r²SCAN gives Ta3Mn on amorphous Al2O3 (remark: a learned potential made the glass) a work function of the parted electrode of 3.890 eV and a unrelaxed work of separation of 2.812 J/m². r2SCAN+rVV10 gives the W(110)–InTaO4(−111) (wolframite type) interface (remark: this method failed a lab check: a work of adhesion's change between two substrates) a work of separation of 2.01 J/m², a work of adhesion (at most twice the metal's surface energy) of 2.01 J/m² and a contact angle of 119 degrees. r²SCAN gives ZrO2 with a crystalline W3ZrN4 metal gate, with 7 interfacial O atoms per nm² (remark: a learned potential made the glass) a work function of the parted electrode of 5.470 eV. r2SCAN+rVV10 with HSE06 band edges gives P-31m CdAs2O6(10-10) on Fm-3m ZrO2(110) a valence offset (film less substrate) of -0.91 eV and a conduction offset (film less substrate) of -1.68 eV. r²SCAN gives a TaNi2/In2AsP(001) Schottky junction an interface energy of 1.01 J/m². r2SCAN+rVV10 predicts that rock-salt NaI(110) grown on cubic GaP(110) has a work of separation of 0.25 J/m², a shortest distance across of 2.77 Å and an interface dipole of -0.40 eV. r2SCAN with hybrid band edges predicts that GaN with an Al0.8Ca0.2O1.4 overlayer (remark: a learned potential made the glass) has a hole barrier of 1.292 eV. HSE06+SOC gives the Ga0.625In0.375P/In0.125Ga0.875As0.4375P0.5625 heterojunction, coherently strained to (001)-oriented Ga0.625In0.375P an electron barrier from the first layer into the second of -0.042 eV, a hole barrier from the first layer into the second of -0.239 eV, a calculated first layer's gap of 2.057 eV and a calculated second layer's gap of 1.777 eV. r2SCAN+rVV10 with HSE06 band edges gives ferroelectric orthorhombic ZrO2(100) with a fcc Cu(100) overlayer (remark: this method failed a lab check: a barrier's change between two metals on one substrate) an electron barrier of 1.34 eV and a hole barrier of 4.16 eV. When Cu on ZrO2 is measured, the Schottky barrier for electrons is 3.25 eV (ALD film on (100) Si, internal photoemission). r2SCAN+rVV10 with HSE06 band edges predicts that the Pd(001)–LaPO4(010) (monazite type) interface has an electron barrier of 4.11 eV. r2SCAN+rVV10 with HSE06 band edges predicts that the hexagonal ZnS(10-10) [4H polytype]/orthorhombic SrV2O6(100) heterojunction has a valence offset (film less substrate) of 3.06 eV and a conduction offset (film less substrate) of 2.30 eV. r2SCAN with HSE06 band edges predicts that a Pt2Sn3/AlN(0001) Schottky junction (remark: this method failed its lab check) has an electron barrier of 2.69 eV and a hole barrier of 2.92 eV. HSE06 with r2SCAN's spin-orbit shift predicts that monolayer ZrSSe stacked on monolayer PtTe2 (remark: unreliable, as it has next to no gap) has a calculated lower sheet's gap of 0.646 eV and a calculated upper sheet's gap of 1.376 eV. r2SCAN+rVV10 with HSE06 band edges predicts that P63/m Ba4Ta2O9(10-10) on Pnma LaLuO3(001) has a valence offset (film less substrate) of 0.81 eV and a conduction offset (film less substrate) of -0.14 eV. dielectric-dependent PBE0 gives GaN with a Sc2Zr2O7 overlayer (remark: a learned potential made the glass) a calculated insulator gap of 5.796 eV. r2SCAN with HSE06 band edges predicts that PdCu3 on diamond(001) (remark: this method failed its lab check) has an electron barrier of 4.37 eV and a hole barrier of 0.93 eV. r2SCAN with HSE06 band edges gives a Pd/β-Ga2O3(100) Schottky junction (remark: this method failed its lab check) an electron barrier of 0.76 eV and a hole barrier of 3.43 eV. In the lab, Pd on Ga2O3 (β) shows a Schottky barrier for electrons of 1.29 eV (single crystal, (010) face, 300 K, I-V). r2SCAN+rVV10 gives rhombohedral LaAlO3(01-12) grown on cubic Ir(100) (remark: this method missed its lab check) an electronic permittivity of the film along the normal of 4.44. r²SCAN predicts that Ru on InGaAs2(001) has an interface energy of 1.26 J/m². r2SCAN+rVV10 with HSE06 band edges gives the tetragonal InGaSb2(001) [zincblende (100)]/cubic InAs(100) heterojunction, coincidence cell 3 (remark: not checked against measurements) a valence offset (film less substrate) of 0.63 eV and a conduction offset (film less substrate) of 0.45 eV. r2SCAN+rVV10 with HSE06 band edges gives the tetragonal HfO2(001)/cubic TiNiSn(100) heterojunction a valence offset (film less substrate) of -3.93 eV and a conduction offset (film less substrate) of 1.78 eV. r²SCAN predicts that an YSn3/c-BN(110) Schottky junction has an interface energy of 2.91 J/m². r2SCAN+rVV10 with HSE06 band edges predicts that P63mc InN(11-20) on Pmc21 InGaN2(100) [wurtzite (11-20)] has a valence offset (film less substrate) of 0.07 eV and a conduction offset (film less substrate) of -0.84 eV. HSE06+SOC predicts that InP/In0.9375Al0.0625As0.1875P0.8125 on InAs(110) has an electron barrier from the first layer into the second of 0.005 eV, a hole barrier from the first layer into the second of -0.056 eV, a calculated first layer's gap of 0.844 eV and a calculated second layer's gap of 0.792 eV. HSE06+SOC predicts that AlAs0.5P0.5/Al0.9375Ga0.0625As on Al0.9375Ga0.0625As(001) has an electron barrier from the first layer into the second of 0.285 eV, a hole barrier from the first layer into the second of -0.193 eV, a calculated first layer's gap of 1.898 eV and a calculated second layer's gap of 1.990 eV. r²SCAN gives a HfC/BeTe(001) Schottky junction an interface energy of 0.88 J/m². r2SCAN+rVV10 with HSE06 band edges predicts that cubic BeS(110) with a delafossite PtCoO2(01-12) overlayer (remark: this method failed a lab check: a barrier's change between two metals on one substrate) has an electron barrier of 2.10 eV and a hole barrier of 1.98 eV. r²SCAN gives a Sc3Si5/AlGaSb2(001) Schottky junction an interface energy of 0.31 J/m². r2SCAN+rVV10 predicts that the Pb(100)–1L-MoSe2 interface has a unrelaxed work of separation of 0.375 J/m², a spacing of 3.331 Å, a work function of the contact of 3.984 eV and a change of vacuum level on adding the sheet of 0.357 eV. HSE06 with r2SCAN's spin-orbit shift gives monolayer MoO3 stacked on monolayer WSi2N4 (remark: unreliable, as it has next to no gap) a calculated lower sheet's gap of 2.730 eV and a calculated upper sheet's gap of 3.037 eV. r2SCAN+rVV10 with dielectric-dependent hybrid r2SCAN band edges gives the tetragonal AgInSe2(101)/chalcopyrite AgAlTe2(101) heterojunction, coincidence cell 2 (remark: not checked against measurements) a valence offset (film less substrate) of -0.32 eV and a conduction offset (film less substrate) of -1.55 eV. r2SCAN+rVV10 predicts that tetragonal Sn(110) grown on trigonal IrGe4(0001) has a work of separation of 1.98 J/m², a shortest distance across of 2.67 Å and a contact potential of -0.11 eV.